At the DFT-r2SCAN level, MnCoSn (space group Pmmn) shows a resistivity × MFP, worst axis of 88.7 ×10⁻¹⁶ Ω m². According to DFT-r2SCAN, AuIrBa₂ (space group P2₁/m) has a resistivity × MFP, worst axis of 36.2 ×10⁻¹⁶ Ω m².